Computed values

Calculations on a lead zirconate (001)/barium tungstate (001) heterostructure with r2SCAN+rVV10 with HSE06 band edges yield a valence band offset ΔE_v (positive if lower in the substrate) of 2.28 eV and a conduction band offset ΔE_c (positive if lower in the substrate) of -0.40 eV.
With r2SCAN+rVV10 with HSE06 band edges, we obtain for InGaP2(100) [zincblende (110)] with a tantalum disilicide (10-10) overlayer (remark: this method failed a lab check: a barrier's change between two metals on one substrate) an n-type barrier height of 0.98 eV and a p-type barrier height of 0.80 eV.
With r2SCAN+rVV10 with HSE06 band edges, we obtain for I41/amd Sn(101) on P-3m1 Sm2O2S(0001) (remark: this method failed a lab check: a barrier's change between two metals on one substrate; 4f levels left out) an n-type barrier height of 1.12 eV and a p-type barrier height of 2.81 eV.
With r2SCAN+rVV10 with HSE06 band edges, we obtain for CaMgC2O6(21-34) with a titanium diboride (10-11) overlayer (remark: this method failed a lab check: a barrier's change between two metals on one substrate) an n-type barrier height of 2.48 eV and a p-type barrier height of 4.72 eV.
With r2SCAN+rVV10, we obtain for trigonal germanium dioxide (10-10) deposited on iridium(111) (remark: an idealized interface; this method failed its lab check) a high-frequency (clamped-ion) inverse interface capacitance of -2.4 m²/F and an extra SiO₂-equivalent thickness with electronic screening only of -0.8 Å.
With r2SCAN+rVV10, we obtain for CuAl(001) deposited on InGaP2(100) [zincblende (110)] (remark: this method failed a lab check: work of separation) an interfacial work of separation of 1.95 J/m2.
Calculations on crystalline NbRu deposited on a-HfSiO4, with 2 O/nm² at the interface with r2SCAN with HSE06 band edges (remark: a learned potential made the glass; doubtful) yield a p-type barrier height of 4.218 eV.
With DFT (r2SCAN), we obtain for the IrSn–InGaP2(110) interface a specific interfacial energy of 0.47 J/m2.